Computed values

compound & system & theory & remark & ⁷¹Ga quadrupole coupling constant (C_Q) [MHz] & asymmetry parameter of the nuclear quadrupole interaction \\
\hline
amorphous InGaZnO4 (cooled at 3 K/ps) & Ga atom (with a share of the trapped electrons; neighbours O at 1.84, 1.89 and 1.99 Å; nearest metal In at 2.81 Å; 1.64 Å from the defect) at an O vacancy (charge 0; the missing O was bonded to 2 In and 1 Ga; nearest metals Ga at 1.6 Å, In at 1.8 Å, In at 2.4 Å, Ga at 3.3 Å and Zn at 3.4 Å) & r2SCAN meta-GGA & such values missed their lab check; a learned potential made the glass & 17.9 & 0.53 \\